Calculated properties

## HfO4Zr (No. 7), complex of a silicon substitutional on hafnium and the oxygen vacancy (Si_Hf–V_O), polar orthorhombic phase, Hf and Zr in alternate (001) planes, charge +1, spin 1/2, on the O site with 2 Hf and 2 Zr at a mean 2.19 Å, about C1 symmetry, nucleus: Zr with 6 O at 2.04 to 2.26 Å, 3.49 Å from the atom with the most spin
HSE results
remark: hardly checked against measurements for such a metal; this charge is never the stable one; much of the isotropic part may be the PAW potential's error; the isotropic part is numerically unsure by about 3 MHz; the orbital term is left out, and may be large; the isotropic part lacks core polarization
⁹¹Zr isotropic hyperfine coupling constant: -54.2 MHz

## m-O2Zr, strontium substitutional on zirconium (Sr_Zr), charge -1, spin 1/2, about C1 symmetry, nucleus: Zr with 7 O at 1.98 to 2.34 Å, 2.11 Å from the atom with the most spin
HSE results
remark: this charge is never the stable one; the isotropic part is numerically unsure by about 3 MHz; the isotropic part lacks core polarization
⁹¹Zr isotropic hyperfine coupling constant: 13.8 MHz